Calculations on Y4CoAg (C2/c, monoclinic) with PBEsol yield a shortest distance between two atoms of 2.626 Å.
Calculations on Hg3Se2Te (Cc) with r2SCAN yield a shortest distance between two atoms of 2.668 Å.
Calculations on ScBiO4 (P2/c, monoclinic) with HSE06 yield a shortest distance between two atoms of 2.032 Å.
With PBEsol, we obtain for HoH2O2Cl (P21/m, monoclinic) a shortest distance between two atoms of 0.982 Å.
With r2SCAN, we obtain for SrRh2Bi2 (P21/m) a shortest distance between two atoms of 2.690 Å.
Calculations on Sc5SiS5 (C2/m) with r2SCAN yield a shortest distance between two atoms of 2.552 Å.
Calculations on Si2CGe (C2, monoclinic) with r2SCAN yield a shortest distance between two atoms of 1.928 Å.
Calculations on zirconium tetrafluoride (ZrF4) (P21/c, monoclinic) with HSE06 yield a shortest distance between two atoms of 2.036 Å.
Calculations on InGaAl3Sb5 (Cm, monoclinic) with HSE06 yield a shortest distance between two atoms of 2.661 Å.
Calculations on Sr2CuP2O8 (C2/m, monoclinic) with HSE06 (remark: not the ground state) yield a shortest distance between two atoms of 1.514 Å.
With HSE06, we obtain for BaWN3 (C2/m, monoclinic) a shortest distance between two atoms of 1.317 Å.
With HSE06, we obtain for Mg2ZnTe3 (Cc) a shortest distance between two atoms of 2.672 Å.
Calculations on Cd2Hg2STe3 (Cm, monoclinic) with r2SCAN yield a shortest distance between two atoms of 2.535 Å.
With HSE06, we obtain for bismuth oxyselenide (Bi2O2Se) (C2/c, monoclinic) a shortest distance between two atoms of 2.152 Å.
With HSE06, we obtain for In3Al2NP4 (Cm) a shortest distance between two atoms of 1.873 Å.
Calculations on Sr3Au4Cu2 (C2/m, monoclinic) with r2SCAN yield a shortest distance between two atoms of 2.537 Å.